{"formula": "BeCu2SnTe4", "sg": "I-4, #82", "xc": "PET-OMat-S (machine-learned potential)", "shear modulus (Hill average) [GPa]": 23.06, "Young's modulus (Hill average) [GPa]": 59.79, "elastic constant C11 [GPa]": 68.32, "elastic constant C12 [GPa]": 38.46, "elastic constant C13 [GPa]": 39.44, "elastic constant C33 [GPa]": 68.84}
{"formula": "In4GaP4Bi", "sg": "Imm2, #44", "xc": "GFN1-xTB (tight binding)", "shear modulus (Hill average) [GPa]": 19.04, "Young's modulus (Hill average) [GPa]": 51.76, "Poisson's ratio (Hill average)": 0.359, "longitudinal speed of sound in a polycrystal [km/s]": 4.116, "transverse speed of sound in a polycrystal [km/s]": 1.931, "elastic Debye temperature [K]": 213.1}
{"formula": "AgHg2InSeS3", "sg": "Cm, #8", "xc": "PET-OMat-S (machine-learned potential)", "shear modulus (Hill average) [GPa]": 14.87, "Young's modulus (Hill average) [GPa]": 40.19, "highest zone-centre vibration of the computed cell [cm⁻¹]": 290.2, "energy of mixing from AgHg2InS4 and AgHg2InSe4 in the Cm structure [meV/atom]": 1.898, "Poisson's ratio (Hill average)": 0.352, "longitudinal speed of sound in a polycrystal [km/s]": 3.253}
{"formula": "Zr3Rh2NiGa3", "sg": "P-62m, #189", "xc": "PET-OMat-S (machine-learned potential)", "shear modulus (Hill average) [GPa]": 55.82, "Young's modulus (Hill average) [GPa]": 147.9, "elastic constant C11 [GPa]": 210.7, "elastic constant C12 [GPa]": 87.42, "elastic constant C13 [GPa]": 124.3, "elastic constant C33 [GPa]": 170.4}
{"formula": "Ga2SbBi", "sg": "I-42d", "xc": "PET-OMAD-S (machine-learned potential)", "shear modulus (Hill average) [GPa]": 21.29, "Young's modulus (Hill average) [GPa]": 54.85, "elastic constant C11 [GPa]": 61.29, "elastic constant C12 [GPa]": 34.20, "elastic constant C13 [GPa]": 34.09, "elastic constant C33 [GPa]": 61.45}
{"formula": "SrInGeH", "sg": "P3m1, #156", "xc": "DFT-PBEsol", "shear modulus (Hill average) [GPa]": 33.73, "Young's modulus (Hill average) [GPa]": 81.34, "elastic constant C11 [GPa]": 119.1, "elastic constant C12 [GPa]": 35.29, "elastic constant C13 [GPa]": 22.04}
{"formula": "ordered CuIn0.5Ga0.5O2", "sg": "Pnnm, #58", "xc": "PET-MAD-S 1.6+D3(BJ) (machine-learned potential)", "shear modulus (Hill average) [GPa]": 50.43, "Young's modulus (Hill average) [GPa]": 136.4, "Poisson's ratio (Hill average)": 0.352, "longitudinal speed of sound in a polycrystal [km/s]": 5.855, "transverse speed of sound in a polycrystal [km/s]": 2.796, "elastic Debye temperature [K]": 407.9}
{"formula": "NaLiCa2AsP", "sg": "Pm", "case": "2 + 2 superlattice", "xc": "PET-OMat-S (machine-learned potential)", "shear modulus (Hill average) [GPa]": 20.35, "Young's modulus (Hill average) [GPa]": 51.45, "Poisson's ratio (Hill average)": 0.264, "longitudinal speed of sound in a polycrystal [km/s]": 5.191, "transverse speed of sound in a polycrystal [km/s]": 2.939, "elastic Debye temperature [K]": 331.2}
{"formula": "ordered In0.25Ga0.75As0.5Sb0.5", "sg": "Amm2, #38", "xc": "PET-MAD-S 1.6 (machine-learned potential)", "shear modulus (Hill average) [GPa]": 30.62, "Young's modulus (Hill average) [GPa]": 76.99, "Poisson's ratio (Hill average)": 0.257, "Vickers hardness (empirical estimate) [GPa]": 4.624, "longitudinal speed of sound in a polycrystal [km/s]": 4.140, "transverse speed of sound in a polycrystal [km/s]": 2.367}
{"formula": "Sc2PAs", "sg": "R-3m", "xc": "PET-OMAD-S (machine-learned potential)", "shear modulus (Hill average) [GPa]": 54.75, "Young's modulus (Hill average) [GPa]": 136.5, "elastic constant C11 [GPa]": 158.4, "elastic constant C12 [GPa]": 45.96, "elastic constant C13 [GPa]": 64.07, "elastic constant C33 [GPa]": 141.9}
{"formula": "K3In2I5", "sg": "I4/mmm, #139", "xc": "PET-OMat-S (machine-learned potential)", "shear modulus (Hill average) [GPa]": 5.63, "Young's modulus (Hill average) [GPa]": 14.44, "elastic constant C11 [GPa]": 18.42, "elastic constant C12 [GPa]": 11.70, "elastic constant C13 [GPa]": 3.15, "elastic constant C33 [GPa]": 26.93}
{"formula": "MgGaAsO", "sg": "Pca2_1, #29", "xc": "MACE-MPA-0 (machine-learned potential)", "shear modulus (Hill average) [GPa]": 26.70, "Young's modulus (Hill average) [GPa]": 70.98, "Poisson's ratio (Hill average)": 0.329, "longitudinal speed of sound in a polycrystal [km/s]": 4.877, "transverse speed of sound in a polycrystal [km/s]": 2.460, "elastic Debye temperature [K]": 316.9}
{"formula": "ordered BaSn0.5Ge0.5", "sg": "Amm2, #38", "xc": "MACE-MPA-0 (machine-learned potential)", "shear modulus (Hill average) [GPa]": 15.81, "Young's modulus (Hill average) [GPa]": 40.85, "Poisson's ratio (Hill average)": 0.292, "longitudinal speed of sound in a polycrystal [km/s]": 3.196, "transverse speed of sound in a polycrystal [km/s]": 1.732, "elastic Debye temperature [K]": 173.1}
{"formula": "Cu2MgSnS2Se2", "sg": "C2, #5", "xc": "SevenNet-l3i5 (machine-learned potential)", "shear modulus (Hill average) [GPa]": 17.93, "Young's modulus (Hill average) [GPa]": 48.83, "Poisson's ratio (Hill average)": 0.361, "longitudinal speed of sound in a polycrystal [km/s]": 4.304, "transverse speed of sound in a polycrystal [km/s]": 2.004, "elastic Debye temperature [K]": 236.7}
{"formula": "ordered Cd0.75Mg0.25Te", "sg": "P-4m2, #115", "xc": "DFT-PBEsol", "shear modulus (Hill average) [GPa]": 13.44, "Young's modulus (Hill average) [GPa]": 36.27, "elastic constant C11 [GPa]": 62.56, "elastic constant C12 [GPa]": 24.19, "elastic constant C13 [GPa]": 34.65}
{"formula": "NaBaAs", "sg": "P4/nmm, #129", "xc": "PET-OMat-S (machine-learned potential)", "shear modulus (Hill average) [GPa]": 17.91, "Young's modulus (Hill average) [GPa]": 44.54, "elastic constant C11 [GPa]": 57.72, "elastic constant C12 [GPa]": 12.84, "elastic constant C13 [GPa]": 19.35, "elastic constant C33 [GPa]": 42.55}